Formula; Symmetry; Functional; Result
Ba-Mg-Pt compound BaMg2Pt; Cmcm, No. 63; r²SCAN+rVV10; heat of formation -0.59 eV/atom
TcGaSi; P4/nmm; the study of doping limits (r²SCAN, against HSE06's band edges); "EC − EF at the n-type doping limit -0.01 eV; p-type doping limit relative to the valence band maximum 0.02 eV; higher of the two doping limits, each measured into the gap from its band edge 0.02 eV"